Computed values

compound & case & functional & remark & result \\
\hline
vacant O site with SH introduced, near the interface of amorphous Al2O3 on amorphous InGaZnO4 & 0.6 Å into the amorphous Al2O3 from interface 1 & TASK & one site in one model; shallow levels aren't counted; the passivant doesn't stay bonded at the defect; includes a wider rearrangement of the stack & stable charge with the Fermi level at the VBM of amorphous InGaZnO4 4 e; stable charge with the Fermi level at the CBM of amorphous InGaZnO4 1 e \\
pristine W(110) & reaction Hf(NMe2)4 → Hf(NMe2)3* + NMe2* (Hf(NMe2)4 = tetrakis(dimethylamido)hafnium) at a full inhibitor layer of diethyl sulfide (bound by Et2S → C2H5S* + C2H5*; 2.7 per nm²), less one molecule per cell,, 1.48 nm² cell, gas at 10 Pa & transition-state theory on rev-vdW-DF2//r²SCAN+rVV10 & not checked against measurements; from a constrained structure, not a true saddle; the inhibitors move aside, over an unknown barrier; the product can fall back, so it assumes a further step that takes 1 s; the top may be a constrained point on the way into the layer; with estimated vibrations & log10 of the net rate per site in s⁻¹, ignoring competing reactions (150 °C) -16.3; log10 of the net rate per site in s⁻¹, ignoring competing reactions (250 °C) -17.0; log10 of the net rate per site in s⁻¹, ignoring competing reactions (350 °C) -17.4 \\